Calculated properties

| Formula | Symmetry | System | Method | Result |
|---|---|---|---|---|
| GaInSSe | No. 160 | -1.6% biaxial strain in the (0001) plane | LDA | E_strain 4.397 meV per atom; direction-averaged in-plane stress σip (positive for tension) -1.872 GPa |
| Ga2Al6N6AsP | Cm | +1% uniaxial strain along [100] | r²SCAN | E_strain 1.050 meV per atom; axial stress under uniaxial loading (tensile positive) 2.719 GPa |
| BeHg3Te5Zn | No. 6 | -2% biaxial strain in the (001) plane | r²SCAN | E_strain 6.446 meV per atom; direction-averaged in-plane stress σip (positive for tension) -1.641 GPa |
| Al3LaPd4 | No. 12 | -1% biaxial strain in the (0001) plane | PET-OMat-S (machine-learned potential) | E_strain 2.214 meV per atom; direction-averaged in-plane stress σip (positive for tension) -2.003 GPa |
| Ge2LaMo2O16Y3 | No. 5 | +1.5% biaxial strain in the (010) plane | MACE-MPA-0 (machine-learned potential) | E_strain 4.636 meV per atom; direction-averaged in-plane stress σip (positive for tension) 3.775 GPa |
| AlGa7Se7Te | No. 156 | +0.5% uniaxial strain along [1-100] | rev-vdW-DF2 | E_strain 0.132 meV per atom; axial stress under uniaxial loading (tensile positive) 0.391 GPa |
| BiGeSe2Y4 | No. 74 | -3% biaxial strain in the (001) plane, other dimensions held | PET-MAD-S 1.6 (machine-learned potential) | E_strain 27.67 meV per atom; direction-averaged in-plane stress σip (positive for tension) -6.151 GPa |
| BaNiO3-type barium titanium selenide | - | +1% uniaxial strain along [0001] | PBEsol | E_strain 0.622 meV per atom; axial stress under uniaxial loading (tensile positive) 0.889 GPa |